DFT (r2SCAN) gives the (11-20) surface of BaSrZn2SiSn [P3m1] (8.9 Å film) a specific surface energy of 0.78 J/m2. WC predicts that a (1 0 0) slab of hafnium ruthenium silicide (HfRu₂Si₂) [I4/mmm] (thickness t = 8.1 Å) (remark: doubtful: it includes the strain energy of another functional's geometry) has a specific surface energy of 2.66 J/m2. DFT (r2SCAN) gives a (112̄0) slab of francium potassium hydride (FrK₂H₃) [P3̄m1] (thickness t = 4.1 Å) a specific surface energy of 0.21 J/m2. MS-PBEl gives the (100) surface of HfWO4 [I41md] (10.2 Å film) (remark: doubtful: it includes the strain energy of another functional's geometry) a specific surface energy of 0.91 J/m2.